Simulation summary

isolated slab with 6 metal-atom layers built from bulk P42/nmc HfO2 in the (001) orientation, hkl in the 3.6 × 3.6 × 5.2 Å cell setting, O → 2 F substitution at a coverage of 1 per 25 Å² on each surface | HSE06 on r2SCAN+rVV10 geometries (remark: not checked against measurements; the film left that phase as it relaxed, and what it became depends on the search; the bare film is only metastable) | E_sub per substitution of 2 F for one O on the pristine slab, using HF and producing H2O (negative when energetically favoured) -2.886 eV
amorphous In-Zn-O with In:Zn = 1:1, In atom (bonded to 5 O at 2.07 to 2.24 Å), quenched sample no. 6, free of defects | HSE06 on r2SCAN geometries (remark: such values missed their lab check, which had only other elements; a learned potential made the glass) | C_Q (e²qQ/h) of ¹¹⁵In -177 MHz
low-density a-InGaZnO4 model with ρ = 5.53 g·cm⁻³, O atom (bonded to 3 In; to 3 In and 1 Zn without the defect; 2.47 Å from the defect) at an O vacancy with one H 2.5 Å away (charge -1; as H on metal; the missing O was bonded to 4 In; the metals nearest to the vacant site are In at 1.9 Å, In at 2.0 Å, In at 2.5 Å, In at 2.7 Å and Ga at 3.6 Å) | HSE06 on r2SCAN geometries (remark: such values missed their lab check; a learned potential made the glass; metals trap two of the electrons, and in HSE06 such forms are almost never as stable as charge +1; includes a lasting rearrangement of the glass) | C_Q (e²qQ/h) of ¹⁷O -4.64 MHz
β-Si3N4(0001) slab terminated by 6.0 OH and 6.0 NH per square nanometer of surface, C atom (in C11H24N3Zr; bonded to H, 2 C and Zr; one of 5 alike) of reacted ZrCp(NMe2)3 (turned into C11H24N3Zr (with H from the slab, on O)), surface concentration Γ = 0.67 nm⁻² | r2SCAN+rVV10 (remark: the surface is metastable, as it has a lower form; other products may be lower) | bond distance R(C–H) 1.08 Å | shortest C–C bond 1.41 Å | upper end of the C–C bond-length range 1.42 Å | bond distance R(C–Zr) 2.52 Å | vertical offset Δz from the highest non-H atom of the pre-adsorption surface 4.0 Å